DFT results

[r2SCAN meta-GGA] CeRhAl4Si2 [P4/mmm]: principal component of the electric field gradient at the rhodium site = 1.93 ×10²¹ V/m², quadrupole asymmetry parameter for rhodium = 0.54, principal component of the electric field gradient at the aluminum site = 3.09 ×10²¹ V/m², quadrupole asymmetry parameter for aluminum = 0.73, absolute value of eQV_zz/h at the aluminum nucleus = 10.9 MHz, highest Al NQR frequency = 3.03 MHz
[r2SCAN meta-GGA] tetragonal Ti4NiAl11 [P4mm]: mean atomic volume = 15.2 A^3/atom
[r2SCAN+U] tetragonal BiMg30VO32 [P4/mmm]: average Bader charge of Bi = 1.25 e, average Bader charge of Mg = 1.74 e, average Bader charge of V = 1.44 e, average Bader charge of O = -1.72 e
[r2SCAN meta-GGA] Ag6AlF8 [P-3m1]: abs. cross section per particle volume (small sphere in water, 400–700 nm) = 5.3 μm²/μm³, abs. cross section per particle volume (small sphere in water, 700–1350 nm) = 20 μm²/μm³